DFT results

Q: What does r2SCAN+rVV10 give for the reaction O-H* + SiHMe(OEt)2 → O-SiHMe(OEt)* + EtOH (first ligand exchange) on α-cristobalite SiO₂(101) surface with 4.9 single silanol groups/nm² (1.63 nm² cell)?
A: The energy of the slab's highest occupied state with respect to vacuum prior to reaction is -8.31 eV, the vacuum-referenced LUMO level of the slab prior to the reaction is -1.60 eV and the change in the slab's outward dipole per supercell on going from the initial surface to the saddle point is 0.47 e Å.